Crystal & Functional & Remark & log10 of the site-normalized forward rate constant in s⁻¹ at unit coverages, 200 °C & log10 of the site-normalized forward rate constant in s⁻¹ at unit coverages, 300 °C & log10 of the site-normalized forward rate constant in s⁻¹ at unit coverages, 400 °C & 300 °C reverse rate constant per site at unit coverages, log10(k/s⁻¹) \\
\hline
reaction Ti(N(CH3)2)2* + H* → Ti(N(CH3)2)* + HN(CH3)2* on Si/Ti-terminated C54-TiSi2(131) (axes a < b < c) & harmonic transition-state theory on rev-vdW-DF2 & this method missed its lab check on barriers; the saddle has no imaginary mode on a rigid slab; the surface itself rearranges; the saddle is only one stage's, and another may be higher; DFT didn't follow the whole path & -4.6 & -1.7 & 0.4 & 6.9 \\